Calculated properties

crystal & space group & case & theory & remark & result \\
\hline
MgSiO3 post-perovskite & Cmcm & +2% uniaxial strain along [010] & PET-OMat-S (machine-learned potential) & - & energy relative to the unstrained cell 3.886 meV/atom; uniaxial stress, positive in tension 7.301 GPa \\
W$_2$AuPd$_3$ & Pmm2 & uniaxial [001] strain of +0.8% & CHGNet 0.3.0 (machine-learned potential) & - & energy relative to the unstrained cell 0.220 meV/atom; uniaxial stress, positive in tension 0.558 GPa \\
hexagonal-diamond germanium & P6$_3$/mmc & uniaxial [1-100] strain of +2% & rSCAN & - & energy relative to the unstrained cell 3.588 meV/atom; uniaxial stress, positive in tension 2.623 GPa \\
KCd2InSe4 & I-42m & +1% biaxial strain in the (001) plane & MS0 & doubtful: it relaxed to a cell whose proportions differ from the given one's by over 8% & energy relative to the unstrained cell 0.437 meV/atom; mean in-plane stress, positive in tension 0.209 GPa \\
Mg$_2$GeO$_4$ (magnesium orthogermanate) & Imma & uniaxial [001] strain of +1% & rigid-ion Morse (force field) & - & energy relative to the unstrained cell 0.403 meV/atom; uniaxial stress, positive in tension 1.226 GPa \\
β-aluminium titanate & - & uniaxial [010] strain of +2.4%, laterally clamped & MACE-MPA-0 (machine-learned potential) & - & energy relative to the unstrained cell 6.084 meV/atom; uniaxial stress, positive in tension 7.610 GPa \\
Sc2ZnGeN4 & I-4 & +1.6% biaxial strain in the (110) plane & r²SCAN & - & energy relative to the unstrained cell 4.981 meV/atom; mean in-plane stress, positive in tension 3.924 GPa \\
NiCuSb2 & P-3m1 & +1% biaxial strain in the (11-20) plane & CHGNet 0.3.0 (machine-learned potential) & - & energy relative to the unstrained cell 0.746 meV/atom; mean in-plane stress, positive in tension 0.714 GPa \\
SnSTe & I2$_1$2$_1$2$_1$ & uniaxial [100] strain of -2% & SevenNet-l3i5+D3(BJ) (machine-learned potential) & doubtful: it relaxed to a cell whose proportions differ from the given one's by over 8% & energy relative to the unstrained cell 0.684 meV/atom; uniaxial stress, positive in tension -0.318 GPa \\
ordered Cs$_{0.5}$Li$_{0.5}$CuBr$_2$ & I222 & uniaxial [100] strain of -0.5% & r²SCAN & - & energy relative to the unstrained cell 0.038 meV/atom; uniaxial stress, positive in tension -0.074 GPa \\
Hf$_2$SiO & P6$_3$/mmc & +1% isotropic strain within the (0001) plane & PET-OMat-S (machine-learned potential) & - & energy relative to the unstrained cell 2.209 meV/atom; mean in-plane stress, positive in tension 2.182 GPa \\
SiP (silicon monophosphide) & C2/m & uniaxial [010] strain of +3% & rVV10 & - & energy relative to the unstrained cell 7.928 meV/atom; uniaxial stress, positive in tension 3.953 GPa \\
orthorhombic AgCNS & - & -3% biaxial strain parallel to (001), zero out-of-plane strain & TM & doubtful: it relaxed to a cell whose proportions differ from the given one's by over 8% & energy relative to the unstrained cell 10.26 meV/atom; mean in-plane stress, positive in tension -3.145 GPa \\
bcc potassium metal & - & +2% biaxial strain parallel to (001), zero out-of-plane strain & MACE-MPA-0 (machine-learned potential) & - & energy relative to the unstrained cell 1.675 meV/atom; mean in-plane stress, positive in tension 0.167 GPa \\
GaBNAs & P-6m2 & -2% biaxial strain in the (0001) plane & rev-vdW-DF2 & - & energy relative to the unstrained cell 21.76 meV/atom; mean in-plane stress, positive in tension -11.19 GPa \\
Sr$_2$PtAl & R3m & uniaxial [11-20] strain of -1% & MACE-MPA-0 (machine-learned potential) & - & energy relative to the unstrained cell 0.309 meV/atom; uniaxial stress, positive in tension -0.285 GPa \\
stibnite antimony(III) sulfide & Pnma & uniaxial [001] strain of +2% & DFT-LDA & - & energy relative to the unstrained cell 1.501 meV/atom; uniaxial stress, positive in tension 1.012 GPa \\
NaBaSF & P4/nmm & +1.2% uniaxial strain along [001] & r²SCAN & - & energy relative to the unstrained cell 0.434 meV/atom; uniaxial stress, positive in tension 0.521 GPa \\
ordered Cd$_{0.4}$Hg$_{0.6}$Te & R3m & -3% isotropic strain within the (0001) plane & GGA-PBEsol & - & energy relative to the unstrained cell 14.76 meV/atom; mean in-plane stress, positive in tension -2.316 GPa \\
Hf$_2$PtSe$_3$Te$_3$ & Cm & uniaxial [010] strain of -1% & r2SCAN+D3(BJ) & - & energy relative to the unstrained cell 0.862 meV/atom; uniaxial stress, positive in tension -1.032 GPa \\
Te (tellurium) & P3$_1$21 & [0001], [1-100] shear strain component = +4.5% & r²SCAN & - & energy relative to the unstrained cell 5.710 meV/atom; shear stress 1.145 GPa \\
AgCuSb & F-43m & -1.5% isotropic strain within the (001) plane & PET-OMAD-S (machine-learned potential) & - & energy relative to the unstrained cell 2.068 meV/atom; mean in-plane stress, positive in tension -1.180 GPa \\
BaMgIn$_3$ & I-4m2 & +1% isotropic strain within the (001) plane & SevenNet-0 (machine-learned potential) & - & energy relative to the unstrained cell 0.713 meV/atom; mean in-plane stress, positive in tension 0.374 GPa \\
Ba2HFI2 & P-4m2, #115 & [110] axis strained uniaxially by -0.8% & GGA-PBEsol & - & energy relative to the unstrained cell 0.284 meV/atom; uniaxial stress, positive in tension -0.414 GPa \\
TaIrGe & F-43m & -1% isotropic strain within the (110) plane & SCAN+rVV10 & - & energy relative to the unstrained cell 4.174 meV/atom; mean in-plane stress, positive in tension -3.970 GPa \\
AgCu$_2$I$_4$ & P-42m & +2.4% isotropic strain within the (001) plane & GGA-PBEsol & - & energy relative to the unstrained cell 2.946 meV/atom; mean in-plane stress, positive in tension 0.649 GPa \\
Cd4HgSSe4 & R3m & -0.8% biaxial strain in the (0001) plane & GGA-PBEsol & - & energy relative to the unstrained cell 0.967 meV/atom; mean in-plane stress, positive in tension -0.704 GPa \\
ordered Sn$_{0.25}$Si$_{0.125}$Ge$_{0.625}$ & Cm & +1% isotropic strain within the (001) plane & PET-MAD-S 1.6 (machine-learned potential) & - & energy relative to the unstrained cell 1.670 meV/atom; mean in-plane stress, positive in tension 1.047 GPa \\
zincblende beryllia & - & +3% isotropic strain within the (001) plane & PET-OMat-S (machine-learned potential) & - & energy relative to the unstrained cell 13.87 meV/atom; mean in-plane stress, positive in tension 10.60 GPa \\
CsNaPdH2 & I4mm & -0.75% biaxial strain in the (001) plane & r²SCAN & - & energy relative to the unstrained cell 0.307 meV/atom; mean in-plane stress, positive in tension -0.294 GPa \\
SrHfO$_3$ (strontium hafnium oxide) & Cmcm & +2% biaxial strain parallel to (001), zero out-of-plane strain & GGA-PBEsol & - & energy relative to the unstrained cell 12.43 meV/atom; mean in-plane stress, positive in tension 7.100 GPa \\
ordered BeMgSe$_{1.5}$Te$_{0.5}$ & R3m & uniaxial [1-100] strain of -2% & GGA-PBEsol & - & energy relative to the unstrained cell 1.870 meV/atom; uniaxial stress, positive in tension -1.320 GPa \\